Computed values

Ti2Co2CuAl5 (space group P4/mbm) was studied in r²SCAN, where its interband ε2 (0.5 eV) equals 57, its interband ε2 (0.75 eV) equals 44, its interband ε2 (1 eV) equals 42, its interband ε2 (1.25 eV) equals 50, its interband ε2 (1.5 eV) equals 38 and its interband ε2 (2 eV) equals 22.

BaCr2PaO8 (space group P-1) was studied in r²SCAN+U, where its field gradient Vzz (Ba) equals -5.90 ×10²¹ V/m², its field gradient's asymmetry (Ba) equals 0.40, its quadrupole coupling size (Ba) equals 33.7 MHz and its highest NQR line (Ba) equals 17.3 MHz.

Within r²SCAN, Zr4Ni3Cu (space group Pmm2) is found to have a volume of 16.8 Å³ per atom.

Rb3ScSi2O7 (space group P6_3/mmc) was studied in r²SCAN, where its electron density of states mass equals 0.64 m_e, its effective density of conduction states at 300 K equals 1.3e+19 per cm³, its distance to the next conduction band equals 0.38 eV, its hole mass equals 2.2 m_e, its hole density of states mass equals 3.8 m_e and its effective density of valence states at 300 K equals 1.9e+20 per cm³.

Within r²SCAN, NiCu3Al6 (space group P3m1) is found to have an interband ε2 (0.5 eV) of 29, an interband ε2 (0.75 eV) of 10, an interband ε2 (1 eV) of 13, an interband ε2 (1.25 eV) of 18, an interband ε2 (1.5 eV) of 17 and an interband ε2 (2 eV) of 24.

Mg6Ni5 (space group Immm) was studied in r²SCAN, where its nearest neighbours (Mg–Ni) equals 2.56 Å.

Ba7CaIr2O12 (space group R32) was studied in r²SCAN, where its electron mass (in the ab plane) equals 4.7 m_e and its electron mass (along c) equals 6.6 m_e.

Within r²SCAN+rVV10 shifted to the HSE06 gap, Hg2Cd3SeS4 (space group I-4m2) is found to have a theoretical onset above band gap of 0.03 eV, an onset of direct absorption at 10 per μm of 2.27 eV, a direct absorption at 589 nm of 8.9 per μm and an efficiency of an ideal solar cell 0.5 μm thick by direct absorption of 30.5 %.